| Formula | Symmetry | Case | Method | Remark | Result |
|---|---|---|---|---|---|
| amorphous InGaZnO4 quenched at 3 K/ps | - | O atom (bonded to 2 In, 1 Ga and 1 Zn; 3.18 Å from the defect) at an O vacancy (charge +2; the missing O was bonded to 1 In, 1 Ga and 1 Zn; nearest metals Zn at 2.3 Å, Zn at 2.8 Å, Ga at 3.0 Å, Ga at 3.0 Å and In at 3.2 Å) | LAK on r2SCAN geometries | such values missed their lab check; a learned potential made the glass | ¹⁷O NMR quadrupolar coupling parameter C_Q -2.31 MHz |
| low quartz (SiO2) | - | As on the Si site next to the O self-interstitial, ground-state structure at each charge state q | DD-r2SCAN | not checked against measurements | charge-state transition level (0/−1) referenced to the VBM 4.79 eV; linear pressure coefficient of ε(0/-1) − E_VBM 108 meV/GPa; pressure derivative of the (0/-1) level depth below the conduction-band minimum 21 meV/GPa |
| Ru | P6_3/mmc | S interstitial at a basal ⟨a⟩ edge dislocation, 1/3⟨11-20⟩(0001) slip system, line direction ξ = ⟨1-100⟩, 1 defect per 9.3 Å of line length | DFT (PBEsol) | - | bulk value of the shortest S bond length 2.11 Å; Löwdin charge of S in the bulk 0.46 e |
| In-Ga-Zn oxide (amorphous, 2:1:1 metal atomic ratio) | - | In atom (bonded to 6 O; 3.80 Å from the defect) at an O vacancy holding one H (charge +1; as H on metal; the missing O was bonded to 2 In and 2 Zn; nearest metals Zn at 2.0 Å, In at 2.2 Å, In at 2.2 Å, Zn at 2.5 Å and Zn at 3.5 Å) | LAK on r2SCAN geometries | such values missed their lab check, which had only other elements; a learned potential made the glass | ¹¹⁵In C_Q -91 MHz |
| loss of one H atom from adsorbed CH3C(O)CHC(CH2)O to the Rh(111) surface, leaving CH2C(O)CHC(CH2)O* and H* | - | - | RPBE//rev-vdW-DF2 | not checked against measurements | reaction energy at infinite separation of the adsorbed species -0.12 eV |
| SnCl2 adsorbed on hydroxylated α-Al2O3(0001), with 15.3 bridging OH per nm² | - | coverage 0.73 per nm², intact | r2SCAN+rVV10 | - | adsorbate charge state from Bader charge analysis (net charge, electron gain negative) -0.07 e; shift in the local vacuum level above the surface upon adsorption 1.24 eV |
| In-Ga-Zn oxide (amorphous, 5:1:3 metal atomic ratio) | - | In atom (bonded to 5 O; to 6 O without the defect; 2.33 Å from the defect) at an O vacancy (charge +2; the missing O was bonded to 2 In, 1 Ga and 1 Zn; nearest metals In at 2.3 Å, In at 2.3 Å, Zn at 2.5 Å, Ga at 2.9 Å and In at 3.3 Å) | DFT (r2SCAN) | such values missed their lab check, which had only other elements; a learned potential made the glass; the structure isn't a minimum in HSE06; includes a lasting rearrangement of the glass | ¹¹⁵In C_Q 216 MHz; quadrupolar asymmetry parameter ηQ 0.68 |
| the gas-phase dissociative electron attachment e⁻ + TeEtCl → TeCl⁻ + C2H5 | - | - | B2GP-PLYP-D3(BJ)//ωB97X-D3(BJ) | not checked against measurements | minimum energy thermochemically required for the reaction at 0 K -0.12 eV |
| aqueous reaction HOOCCOOH + Ta(O)(OH)2(OTa(O)(OH)2) → Ta(O)(OH)2(OC(O)(C(O)(OH))) + Ta(O)(OH)3 | - | non-ionized species at 1 mol·L⁻¹ in pure water, solvent not modeled explicitly | PBE0-D3(BJ)/SMD//B3LYP-D4 | checked against only a few measurements | reaction Gibbs energy ΔrG at 25 °C 17.1 kJ/mol |
| perovskite-type CaHfO3 | - | epitaxial (110) film, in-plane biaxial strain of -2%, orthorhombic Pnma, pseudocubic cell with a ≤ b | DFT-LDA | the same calculation in r2SCAN+rVV10 missed its lab check; r2SCAN+rVV10 missed a lab check of how strain shifts anatase's soft mode | soft-mode wavenumber along a 172 cm^-1; b-axis soft-mode frequency 172 cm^-1; soft-mode wavenumber along c 89 cm^-1; soft-mode fraction of the ionic dielectric constant along a 0.10; soft-mode fraction of the ionic dielectric constant along b 0.10; relative weight of the soft mode in the phonon part of the permittivity (E ∥ c) 0.13 |
| baddeleyite-type HfO2 | - | Sn on the Hf site next to a missing O atom, charge +1, spin 1/2, on the O site with 3 Hf at a mean 2.08 Å, about C1 symmetry, nucleus: O with 2 Hf at 2.01 to 2.07 Å and 1 Sn at 2.17 Å, 2.17 Å from the atom with the most spin | hybrid DFT (HSE06) | this charge is never the stable one | ¹⁷O isotropic hyperfine coupling constant -58.3 MHz; electron–nuclear dipolar coupling constant T for ¹⁷O (A∥ = A_iso + 2T) -18.1 MHz; ¹⁷O NQCC -2.58 MHz; electric field gradient asymmetry parameter 0.80; net unpaired spin inside the atomic Voronoi polyhedron 0.116 electrons; local s-channel spin population (PAW-sphere projection) 0.007 electrons |
| x = 1.75 composition of a-SiOₓ modeled by Si40O70 | - | reaction Si-O + H2O → Si-OH + H-O of one molecule with one Si-O bond, TS, one representative site with initial d(Si–O) = 1.62 Å and ∠Si–O–Si = 127°, attacked Si neighbors 4 O, leaving O neighbors 2 Si | r2SCAN+rVV10 | the glass is a bond-switching model | net Bader charge of the silicon atom under attack 3.26 e; Bader charge of the leaving oxygen -1.54 e; Bader effective charge of the O atom originating from the molecule -1.41 e; Bader charge on the transferred H atom 0.65 e |
| FCO⁺ + H + 2e⁻ channel in electron ionization of gaseous HCOF | - | - | B2GP-PLYP-D3(BJ)//ωB97X-D3(BJ) | not checked against measurements | minimum energy thermochemically required for the reaction at 0 K 13.55 eV |
| elementary step CH3CHO* + * → CH3CO* + H* on RuAl(100) with Al termination | - | - | rev-vdW-DF2 | not checked against measurements | reaction energy at infinite separation of the adsorbed species 0.38 eV |
| an intermediate of the gas-phase ligand exchange RuCl2(CO)3 + BH3 → RuHCl(CO)3 + BH2Cl | - | singlet, with both the old and the new bonds | PBE0-D3(BJ)//ωB97X-D3(BJ) | not checked against measurements | H − H(separated reactants) at 298 K -178.0 kJ/mol |
| Nb-substituted 2H-WS2 (P63/mmc, 3.12% of W replaced, N_Nb = 5.7×10²⁰ cm⁻³) | - | ordered uncharged dopants in a bulk layered crystal, r2SCAN+rVV10-optimized lattice of the undoped material, spin-orbit effects ignored | HSE06 on r2SCAN+rVV10 geometries | this method missed its lab check | hole optical effective mass along c from the rigid bands of the pristine host at equal carrier density 0.861 m_0; optical mass for E ⊥ c in the rigid-band model of the undoped crystal at matched hole density 0.659 m_0 |
| 4H-SiC | P6_3mc | diffusion of interstitial Ga, path: the lowest for long-range travel within one plane, charge +1 | DFT (r2SCAN) | a rival form or path lies close; not checked against measurements | migration energy Em at ΔV/V0 = -1.5% (hydrostatic) 1.828 eV; migration energy Em at ΔV/V0 = +1.5% (hydrostatic) 1.737 eV; migration energy at +2% biaxial strain in the (001) plane 1.742 eV; migration energy at -1% strain under uniaxial stress along [100], most favorable orientation 1.766 eV; migration energy at +1% strain under uniaxial stress along [100], most favorable orientation 1.748 eV |
| WO3 adsorbed on the W(110) surface | - | - | rev-vdW-DF2 | - | zero-point energy change on adsorption (ΔZPE) 0.02 eV; sum of net atomic Bader charges over the adsorbate -1.21 e; work function change upon adsorption at one adsorbate per 1.14 nm² 0.47 eV; maximum harmonic vibrational wavenumber of the adsorbate 949 cm^-1 |
| the gas-phase ion-pair formation e⁻ + SeBr3 → SeBr2⁺ + Br⁻ + e⁻ | - | - | ωB97M-V//ωB97X-D3(BJ) | not checked against measurements | minimum energy thermochemically required for the reaction at 0 K 6.27 eV |
| amorphous Ga-Zn-O with Ga:Zn = 1:1 | - | O atom (bonded to 2 Ga and 1 Zn; 3.14 Å from the defect) at an O vacancy (charge +2; the missing O was bonded to 2 Ga and 2 Zn; nearest metals Ga at 2.5 Å, Zn at 2.6 Å, Zn at 3.0 Å, Ga at 3.1 Å and Zn at 3.1 Å) | DFT (r2SCAN) | not checked against measurements; a learned potential made the glass; without the cell's charged background, about 0.2 eV higher per unit of positive charge; with the core hole its sign may differ | initial-state ΔBE(O 1s) vs. the O mean in the defect-free film 0.34 eV; initial-state O 1s core-level shift (CLS) from the same atom's binding energy in the pristine structure 0.29 eV |
| Cd diffusion along the Σ5 (210)[001] symmetric tilt grain boundary in fcc Cu | - | - | RPBE | the same calculation in r2SCAN missed its lab check; may depend on the cell's width | activation energy in the easiest direction minus the bulk value -0.31 eV; difference between grain-boundary and bulk activation energies plus segregation energy (lowest-barrier direction) -1.06 eV |
| H-terminated Si(100)-(2×1), one H per surface dimer atom | - | reaction Hacac → C5H8O2* (in which the surface's Si-Si bond parts; Hacac = acetylacetone (enol)), 1.18 nm² surface unit cell | r2SCAN+rVV10 | - | dTS(O–Si) of the bond formed in the reaction 1.82 Å; dTS(C–Si) of the bond formed in the reaction 3.05 Å; Si-Si distance at the transition state, for a bond that the reaction breaks 2.94 Å; lower limit of the transition-state imaginary frequency 179 cm^-1 |
| amorphous In2O3 | - | In atom (bonded to 6 O at 2.11 to 2.53 Å), defect-free, quenched sample 4 | DFT (r2SCAN) | such values missed their lab check, which had only other elements; a learned potential made the glass | ¹¹⁵In C_Q 251 MHz; quadrupolar asymmetry parameter ηQ 0.09 |
| transition state of the gas-phase oxidative addition Rh(acac)(CO) + CH4 → RhH(acac)(CH3)(CO) | - | singlet path, step 2 of 2; acac: acetylacetonate | ωB97X-D3(BJ) | - | C-H bond length (bond that breaks during the reaction) 1.65 Å; MBO(C–H) for the bond broken during the reaction 0.24; Rh–C distance (bond formed in the reaction) 2.08 Å; Rh-C Mayer bond order (bond formed by the reaction) 0.86; Rh–H distance (bond formed in the reaction) 1.52 Å; Rh-H Mayer bond order (bond formed by the reaction) 0.77 |